DFT results

| Formula | Symmetry | System | Theory | Remark | Energy of formation [eV] |
|---|---|---|---|---|---|
| ordered Hf₀.₂Ti₀.₈N | No. 166 | neutral interstitial hydrogen, 40-atom cell, from the pure elements | r2SCAN meta-GGA | - | 1.97 |
| ScGa₂Al₃N₆ | No. 8 | neutral antisite scandium on the gallium sublattice (site 1 of 2), 36-atom cell, from the pure elements | PET-OMat-S (machine-learned potential) | - | -2.09 |
| Ga₂AlP₃ | No. 44 | neutral interstitial hydrogen, 30-atom cell, from the pure elements | GGA-PBE | doubtful: it includes the strain energy of another functional's geometry | 2.16 |
| ordered CuIn₀.₅Al₀.₅O₂ | No. 166 | neutral oxygen vacancy (next to 1 Cu), 32-atom cell, from the pure elements | vdW-DF-cx | doubtful: it includes the strain energy of another functional's geometry | 3.58 |
| PtPdSi₂ | No. 31 | neutral silicon interstitial, 32-atom cell, from the pure elements | GGA-PBE | - | 3.75 |
| Si5C | P-6m2 | neutral Si vacancy (site 4 of 5), 36-atom cell, Si-rich | LAK | doubtful: it includes the strain energy of another functional's geometry | 2.61 |
| ordered W₀.₅Mo₀.₅SSe | No. 187 | neutral molybdenum vacancy, 24-atom cell, from the pure elements | PBE+D3(BJ) | - | 6.81 |
| ordered Sn₀.₇₅Si₀.₂₅S₂ | - | neutral sulfur vacancy (site 2 of 3) in a sheet, 24-atom cell, from the pure elements | rev-vdW-DF2 | doubtful: it includes the strain energy of another functional's geometry | 1.32 |
| ordered In₀.₈₇₅Al₀.₁₂₅N | No. 8 | neutral nitrogen vacancy (site 1 of 6), 32-atom cell, from the pure elements | PBEsol+D3(BJ) | doubtful: it includes the strain energy of another functional's geometry | 2.49 |
| ordered W₀.₅Mo₀.₅O₂ | No. 187 | neutral oxygen vacancy (next to 3 W), 24-atom cell, from the pure elements | PBE+D3(BJ) | - | 4.66 |
| InGa2Al3As6 | P1 | neutral O interstitial, 24-atom cell, from the pure elements | MACE-MPA-0+D3(BJ) (machine-learned potential) | - | -1.71 |
| Al7P6As | Cm | neutral P vacancy (site 4 of 6), 42-atom cell, from the pure elements | GGA-PBEsol | doubtful | 4.11 |